Calculated properties

Within PBEsol, BeZn4Se3Te2 [Imm2, orthorhombic] (uniaxial [010] strain of -0.5%) (remark: doubtful) is found to have a total (electronic + ionic) dielectric constant of 10.5.
Within LDA, In3Ir2Ag [P4/mmm, tetragonal] (in the unit cell of Cd3Ir2Ag) is found to have a DOS within ~0.2 eV of EF of 0.506 states/eV per atom.
Within LDA, α-strontium metasilicate (+0.8% equibiaxial strain in (100)) is found to have a calculated electronic band gap of 4.48 eV.
Within PBEsol, MgPbSnS3 [P3m1] is found to have a minimum optical phonon frequency ω_min at the Γ point (imaginary modes negative) of 56.43 cm-1.
Within PBEsol, RePt2 [Cmcm, orthorhombic] is found to have a DOS within ~0.2 eV of EF of 0.658 states/eV per atom.
Within PET-MAD-S 1.6 (machine-learned potential), In5As2P3 [R3m, rhombohedral] (remark: without LO-TO splitting) is found to have a top zone-centre optical mode of 329 cm-1.
Within r2SCAN, Pd2PtAl3 [P4/mmm, tetragonal] is found to have a DOS within ~0.2 eV of EF of 0.304 states/eV per atom, an orientationally averaged unscreened plasma frequency of 7.545 eV, a bare in-plane plasma frequency ωp,ab of 7.864 eV, an intraband plasma frequency ωp (E ∥ c) of 6.863 eV, a ⟨ρλ⟩ (orientational average) of 9.026 10⁻¹⁶ Ω m² and a basal-plane ρλ of 8.378 10⁻¹⁶ Ω m².
Ba2SCl2 [P-3m1, trigonal] was studied in HSE06+D3, where its calculated direct band gap equals 4.531 eV.
VWGe4 [C2/m, monoclinic] was studied in N12, where its DOS within ~0.4 eV of EF equals 0.367 states/eV per atom.
Cd4SSe3 [Cm, monoclinic] was studied in GW (G0W0 from HSE06), where its calculated electronic band gap equals 1.98 eV.
SnGeSi [P3m1, trigonal] ((0001) biaxial strain, ε∥ = +2%, ε⊥ = 0) was studied in PBEsol, where its calculated electronic band gap equals 0.00 eV.
EuOH [R-3m] was studied in r2SCAN, where its minimum optical phonon frequency ω_min at the Γ point (imaginary modes negative) equals 101.9 cm-1.
RuRh [Pmmn, orthorhombic] (in the unit cell of RuPt) was studied in PBEsol, where its electrical resistivity at 300 K equals 12.0 μΩ-cm.
Within PET-OMat-S (machine-learned potential), B7NSb6 [I-4m2, tetragonal] is found to have a minimum optical phonon frequency ω_min at the Γ point (imaginary modes negative) of -566.8 cm-1.
Within PET-MAD-S 1.6 (machine-learned potential), Pb3CdSSe3 [Cm, monoclinic] is found to have a V/N of 27.1 A^3/atom.
Within r2SCAN, YInGe2O7 [C2, monoclinic] is found to have a V/N of 13.4 A^3/atom.
Within RS-DDH, CaGa2P2O7 [R32, rhombohedral] is found to have a calculated electronic band gap of 6.36 eV.
Ga4NAs2Sb [I-42m, tetragonal] (external pressure of 0.5 GPa) was studied in r2SCAN, where its V/N equals 20.3 A^3/atom.
Within PET-OMat-S+D3(BJ) (machine-learned potential), K2SnH6 [P-3m1, trigonal] is found to have a C44 of 12.11 GPa, a ν (Hill average) of 0.228, a polycrystalline P-wave velocity of 3.775 km s⁻¹, a transverse acoustic velocity vT in polycrystalline form of 2.242 km s⁻¹ and a Debye temperature from elastic wave velocities of 307.5 K.
Within r2SCAN+rVV10, CaNa2S2 [P-3m1, trigonal] is found to have a V/N of 22.4 A^3/atom.
CsRb2RhF6 [R-3, rhombohedral] was studied in r2SCAN, where its E_f equals -2.59 eV/atom.
Within PBEsol+DMFT, Ti2ZnSn [I4/mmm, tetragonal] is found to have a largest long-lived d-shell local moment in the paramagnetic state of 0.327 μB, a highest instantaneous on-site magnetic moment of the d electrons of 1.704 μB and a QP mass enhancement of 1.363.
Within PET-OMat-S (machine-learned potential), Na4ZnAs2 [R-3m] is found to have an E_f of -0.43 eV/atom.
V2HfWS8 [Pmm2] was studied in HSE06+D3(BJ), where its net magnetic moment μ equals 0.15 μ_B/atom.
Within PBEsol, Ru3Ir2Ag [P3m1, trigonal] is found to have a basal-plane ρλ of 4.426 10⁻¹⁶ Ω m², a ρ0λ along c of 13.06 10⁻¹⁶ Ω m², a ν (Hill average) of 0.280, a polycrystalline P-wave velocity of 5.628 km s⁻¹, a transverse acoustic velocity vT in polycrystalline form of 3.112 km s⁻¹ and a Debye temperature from elastic wave velocities of 427.5 K.
Within r2SCAN+D3(BJ)-ATM, BaAgCu [P-6m2] is found to have a basal-plane ρλ of 18.75 10⁻¹⁶ Ω m² and a ρ0λ along c of 30.07 10⁻¹⁶ Ω m².
Within r2SCAN, ZrGaTl2 [I4/mmm] is found to have an E_f of -0.07 eV/atom.
SrBi2O4 [C2/m, monoclinic] ((100) biaxial strain, ε∥ = +1.5%, ε⊥ = 0) was studied in r2SCAN+D3(BJ), where its avg. NN distance rNN equals 2.123 Å, its smallest first-neighbour distance of bismuth equals 2.009 Å and its longest Bi–X distance (X = first-shell neighbor) equals 2.299 Å.
Within HSE06, PdAg2 [P-3m1, trigonal] is found to have a minimum optical phonon frequency ω_min at the Γ point (imaginary modes negative) of 67.65 cm-1.
Hf2ZrTiN4 [Pmm2, orthorhombic] was studied in r2SCAN, where its lattice constant a equals 3.174 Å, its b lattice parameter equals 4.482 Å, its cell parameter along the c axis equals 6.343 Å, its density equals 10.16 g/cm³ and its avg. NN distance rNN equals 2.218 Å.
Within MACE-MPA-0 (machine-learned potential), Nb6SnBi [Pm-3, cubic] is found to have an E_f of -0.11 eV/atom.
Within LDA, Sc3Tl2InSe6 [C2/m, monoclinic] is found to have an E_f of -1.23 eV/atom.